Computed values

Calculations on CuCoRhIr (P3m1) with r2SCAN yield a DOS near EF (about ±0.2 eV) of 0.630 states/eV per atom, an average electron speed at the Fermi level of 4.987 10⁵ m/s, a spin polarisation in the vicinity of the Fermi level of -17.73 % and a largest on-site spin moment of 2.139 μ_B. Calculations on NiCoFe2Mn (Fmm2) ([010] axis strained uniaxially by +2%) with vdW-DF2 yield a DOS near EF (about ±0.2 eV) of 1.250 states/eV per atom, a spin polarisation in the vicinity of the Fermi level of -4.42 % and a largest on-site spin moment of 2.099 μ_B. With r2SCAN, we obtain for In2Mo2C (P6_3/mmc) ((0001) biaxial strain, ε = +2%) a DOS near EF (about ±0.2 eV) of 0.531 states/eV per atom, a ΔE vs. the undeformed cell of 10.80 meV per atom and an average in-plane stress (σxx + σyy)/2 (tensile > 0) of 5.019 GPa. Calculations on yttrium platinum borocarbide (I4/mmm) (uniaxial ε_[001] = +2%, ε⊥ = 0) with PBEsol yield a DOS near EF (about ±0.2 eV) of 0.372 states/eV per atom, a ΔE vs. the undeformed cell of 6.009 meV per atom and a σ (uniaxial, tension positive) of 7.478 GPa. Calculations on Mo2Si (P-62m) with PBEsol yield a DOS near EF (about ±0.2 eV) of 0.619 states/eV per atom. Calculations on 1T-tantalum(IV) sulfide (P-3m1) with HSE06+D3(BJ) yield a DOS near EF (about ±0.2 eV) of 0.391 states/eV per atom and an average electron speed at the Fermi level of 6.685 10⁵ m/s. Calculations on Al4Cu2Co (C2/m) ((001) biaxial strain, ε∥ = +3%, ε⊥ = 0) with LDA yield a DOS near EF (about ±0.2 eV) of 0.554 states/eV per atom. Calculations on Ir3AgNi (Cm) with r2SCAN yield a DOS near EF (about ±0.2 eV) of 1.214 states/eV per atom.